Calculated properties

Crystal; Symmetry; Method; Result; measured
Hf3CoSi3; C2/m; DFT (r2SCAN); "density 10.15 g/cm³; energy above competing phases 0 meV/atom; cohesive energy 6.25 eV/atom; states at Fermi level 0.35 per eV per atom"; -
MgZnO2; Fd-3m, #227; DFT (r2SCAN); "density 5.32 g/cm³; energy above competing phases 49 meV/atom; cohesive energy 4.46 eV/atom"; -
Ba2CuO3; Immm, #71; r2SCAN+rVV10; "density 6.37 g/cm³; energy above competing phases -36 meV/atom; cohesive energy 5.11 eV/atom"; -
Ca4Ga2As2Te3; R-3m, #166; r2SCAN+rVV10; "density 4.58 g/cm³; energy above competing phases 62 meV/atom; cohesive energy 3.94 eV/atom"; -
Ta3O; C2/m; DFT (r2SCAN); "density 15.85 g/cm³; energy above competing phases 126 meV/atom; cohesive energy 7.65 eV/atom; states at Fermi level 0.37 per eV per atom"; -
sodium disilicate; I-4, #82; DFT (r2SCAN); "density 2.15 g/cm³; energy above competing phases 61 meV/atom; cohesive energy 5.52 eV/atom"; Na2Si2O5 (monoclinic, P21/c): density = 2.6 g/cm³
Sc7HfV7O28(CO4); Cm; DFT (r2SCAN); "density 4.17 g/cm³; energy above competing phases 31 meV/atom; cohesive energy 6.49 eV/atom"; -
RaGeO3; R-3m, #166; DFT (r2SCAN); "density 8.38 g/cm³; energy above competing phases 114 meV/atom; cohesive energy 5.10 eV/atom"; -
Ag15CuTa15NbO48; R3, #146; r2SCANh; density 9.10 g/cm³; -
Na7EuBe8SiO4(AsO4)7; P1, #1; DFT (r2SCAN); "density 3.53 g/cm³; energy above competing phases 19 meV/atom; cohesive energy 4.99 eV/atom"; -
PdRuO4; P2/m, #10; DFT (r2SCAN); "density 7.11 g/cm³; energy above competing phases -12 meV/atom; cohesive energy 4.47 eV/atom; states at Fermi level 0.12 per eV per atom"; -
AlVO3; R-3, #148; r2SCAN+U+rVV10; "density 4.51 g/cm³; energy above competing phases 24 meV/atom"; -
lanthanum ditelluride; C2/m, #12; DFT (r2SCAN); "density 5.98 g/cm³; energy above competing phases 54 meV/atom; cohesive energy 4.39 eV/atom"; LaTe2 (Fe2As structure, P4/nmm): density = 6.82 g/cm³
BaLaPd6; P4/mmm, #123; DFT (r2SCAN); "density 9.86 g/cm³; energy above competing phases 110 meV/atom; cohesive energy 4.38 eV/atom; states at Fermi level 0.28 per eV per atom"; -
Y2Pd6B; P4/mmm, #123; DFT (r2SCAN); "density 9.35 g/cm³; energy above competing phases 47 meV/atom; cohesive energy 5.13 eV/atom; states at Fermi level 0.39 per eV per atom"; -
Ni4Al2Ti9O25; P21/m; r2SCAN+U; "density 4.19 g/cm³; energy above competing phases 33 meV/atom"; -
Sr7PbO8; Fm-3m, #225; r2SCAN+rVV10; "density 5.78 g/cm³; energy above competing phases 11 meV/atom; cohesive energy 5.28 eV/atom"; -
2H-aluminum phosphide; -; DFT (r2SCAN); "density 2.34 g/cm³; energy above competing phases 5 meV/atom; cohesive energy 4.24 eV/atom"; "AlP (F-43m): cohesive energy = 193 kcal/mol (four-coordinate structure); AlP (cubic, F-43m): density = 2.4 g/cm³ (300 K)"
Sr2Fe2O5; Ima2, #46; r2SCAN+U; density 4.98 g/cm³; -
RbGa3F8; P2/m, #10; r2SCAN+rVV10; "density 3.22 g/cm³; energy above competing phases 131 meV/atom; cohesive energy 4.13 eV/atom"; -
Li3Zn2SbO6; C2/m, #12; DFT (r2SCAN); "density 5.32 g/cm³; energy above competing phases 13 meV/atom; cohesive energy 4.15 eV/atom"; -
spinel CdSc2Se4; -; r2SCAN+rVV10; "density 4.86 g/cm³; energy above competing phases -3 meV/atom; cohesive energy 4.56 eV/atom"; -
HfZrN2; R-3m, #166; DFT (r2SCAN); "density 10.44 g/cm³; energy above competing phases 50 meV/atom; cohesive energy 7.33 eV/atom; states at Fermi level 0.31 per eV per atom"; -
YHgInS4; Imma; DFT (r2SCAN); "density 5.14 g/cm³; energy above competing phases 39 meV/atom; cohesive energy 3.86 eV/atom"; -
Zr6AlSn; P-6m2, #187; DFT (r2SCAN); "density 6.62 g/cm³; energy above competing phases 34 meV/atom; cohesive energy 5.46 eV/atom; states at Fermi level 0.59 per eV per atom"; -
Nb4WSb4O19; Cc; DFT (r2SCAN); "density 5.93 g/cm³; energy above competing phases 7 meV/atom; cohesive energy 5.79 eV/atom"; -
Cs2TcO3F3; P63mc, #186; r2SCAN+rVV10; "density 4.57 g/cm³; cohesive energy 4.52 eV/atom"; -
MgHgGa3As3Se2; Cm, #8; r2SCAN+rVV10; "density 5.58 g/cm³; cohesive energy 3.19 eV/atom"; -
Zn8Te2Se5S; P3m1, #156; DFT (r2SCAN); "density 5.26 g/cm³; energy above competing phases 36 meV/atom; cohesive energy 2.75 eV/atom"; -
Cs4Hf5O12; P-3m1; r2SCAN+rVV10; "density 7.66 g/cm³; energy above competing phases 53 meV/atom; cohesive energy 6.55 eV/atom"; -
ScHf6TaGe16; C2, #5; DFT (r2SCAN); "density 9.65 g/cm³; energy above competing phases 28 meV/atom; cohesive energy 5.12 eV/atom; states at Fermi level 0.28 per eV per atom"; -
MgFe2O3; P-1; r2SCAN+U; "density 5.11 g/cm³; energy above competing phases 17 meV/atom"; -